| Compound | Symmetry | System | Method | Computed band gap [eV] |
|---|---|---|---|---|
| ordered Cd0.5Zn0.5Te | P-4m2, #115 | - | GW (G0W0@PBE) | 1.33 |
| cesium strontium trifluoride | R-3c, #167 | - | TPSS | 6.79 |
| HfSSe | C2/m, #12 | under +2.25% shear between [010] and [001] | optB88-vdW | 0.63 |
| TaTi7SiC3 | Cm, #8 | under +3% shear between [001] and [010] | PBEsol | 0.00 |